Compound & Symmetry & Functional & Result \\
\hline
strontium scandium bismuth phosphide (Sr$_2$Sc$_2$Bi$_2$P) & I4/mmm & r2SCAN+rVV10 & electrons per atom (filled shells, P 3p) 4.3; band centre from the Fermi level (filled shells, P 3p) -3.84 eV \\
C5H8ClN5O6 & P-1 & r2SCAN+rVV10 & electrons per atom (filled shells, C 2p) 2.1; band centre from the valence band top (filled shells, C 2p) -6.58 eV; electrons per atom (filled shells, H 1s) 0.5; band centre from the valence band top (filled shells, H 1s) -8.49 eV; electrons per atom (filled shells, O 2p) 4.7; band centre from the valence band top (filled shells, O 2p) -4.23 eV \\